Simulation summary

rev-vdW-DF2 gives solid C3H12BN (SMILES [BH3-][NH2+]CCC) (molecular crystal, space group P21/c, 4 formula units per primitive cell) (remark: this method missed its lab check on differences between like compounds; probably too high, as the crystal has no thermal expansion or disorder) a sublimation entropy at 298 K and 1 bar of 184 J/(mol K).
rev-vdW-DF2 gives solid W(C5H8N2)(CO)5 (C5H8N2 has SMILES Cn1[c-][n+](C)cc1) (molecular crystal, space group Cc, 4 formula units per primitive cell, hypothetical packing copied from the Cr analogue) (remark: this method missed its lab check on differences between like compounds; probably too high, as the crystal has no thermal expansion or disorder) a sublimation entropy at 298 K and 1 bar of 244 J/(mol K).
rev-vdW-DF2 gives solid C7H20BNSi (SMILES [BH3-][N+]1([Si](C)(C)C)CCCC1) (molecular crystal, space group P21/c, 4 formula units per primitive cell) (remark: this method missed its lab check on differences between like compounds; probably too high, as the crystal has no thermal expansion or disorder) a sublimation entropy at 298 K and 1 bar of 210 J/(mol K).
rev-vdW-DF2 gives solid Au(C12H27P)(C6H9) (C12H27P has SMILES CC(C)(C)P(C(C)(C)C)C(C)(C)C, C6H9 has SMILES [C-]#CC(C)(C)C) (molecular crystal, space group Pna21, 4 formula units per primitive cell) (remark: this method missed its lab check on differences between like compounds; probably too high, as the crystal has no thermal expansion or disorder; a very soft mode may overstate the entropy and pressure) a sublimation entropy at 298 K and 1 bar of 244 J/(mol K).